Computed values

clean Cu(111), reaction [C3H7O]* + Ru(EtCp)2 → EtCp* + [C3H7O]Ru(EtCp) (Ru(EtCp)2 = bis(ethylcyclopentadienyl)ruthenium) at a full inhibitor layer of isopropanol (bound by iPrOH → C3H7O* + ½ H2; 3.4 per nm²), less one molecule per cell,, 1.48 nm² supercell, gas pressure 10 Pa by transition-state theory on rev-vdW-DF2//r2SCAN+rVV10 (remark: not checked against measurements; a lower path may exist; an inhibitor lifts off the surface, over an unknown barrier; from a constrained structure, not a true saddle; the true top may be higher; with estimated vibrations) → log10 of the net rate per site in s⁻¹, ignoring competing reactions (150 °C) -28.1, log10 of the net rate per site in s⁻¹, ignoring competing reactions (250 °C) -22.9, log10 of the net rate per site in s⁻¹, ignoring competing reactions (350 °C) -19.3
bare W(110), reaction Hf(MeCp)2Me2 → C14H19Hf* + H* (by C-H scission; Hf(MeCp)2Me2 = dimethylbis(methylcyclopentadienyl)hafnium) at a full inhibitor layer of butanethiol (bound by BuSH → C4H9S* + ½ H2; 6.1 per nm²), 1.48 nm² cell, gas at 10 Pa by transition-state theory on rev-vdW-DF2//r2SCAN+rVV10 (remark: not checked against measurements; from a constrained structure, not a true saddle; the final products' energy is unknown; the inhibitors move aside, over an unknown barrier; with estimated vibrations) → log10 of the net rate per site in s⁻¹, ignoring competing reactions (150 °C) -81.7, log10 of the net rate per site in s⁻¹, ignoring competing reactions (250 °C) -66.7, log10 of the net rate per site in s⁻¹, ignoring competing reactions (350 °C) -56.5
bare TiN(100) surface, reaction CoCp2 → C10H9Co* + H* (by C-H scission, with the H going to the surface's N; CoCp2 = bis(cyclopentadienyl)cobalt), 1.16 nm² supercell, gas pressure 10 Pa by transition-state theory on optB88-vdW//r2SCAN+rVV10 (remark: r2SCAN+rVV10 missed its lab check on sticking probabilities; with estimated vibrations) → log10 of the rate constant of the reaction from the adsorbed state in s⁻¹ (250 °C) 1.6
amorphous HfO2 with 6.7 OH per nm², reaction O-H* + Mo(PhEt)2 → O-Mo(PhEt)(PhEt·H)* (Mo(PhEt)2 = bis(ethylbenzene)molybdenum), 1.19 nm² cell by r2SCAN+rVV10 (remark: this method missed its lab check on barriers; a lower path may exist; crowded by its periodic images; one patch of a glass that a learned potential made) → activation barrier (from the adsorbed state) 1.63 eV, transition-state energy (relative to the separated reactants) 0.23 eV